First-principles data

r2SCAN predicts that Ca₆Ge₂N (P2₁/c) has an electrons per atom (filled shells, Ge 4s) of 1.7, a band centre from the valence band top (filled shells, Ge 4s) of -7.23 eV, an electrons per atom (filled shells, Ge 4p) of 4.4, a band centre from the valence band top (filled shells, Ge 4p) of -0.86 eV, an electrons per atom (filled shells, N 2p) of 4.9 and a band centre from the valence band top (filled shells, N 2p) of -2.16 eV.

r2SCAN+rVV10 gives Sr₅P₃ (P6₃/mcm) an electrons per atom (filled shells, P 3p) of 4.9 and a band centre from the valence band top (filled shells, P 3p) of -2.01 eV.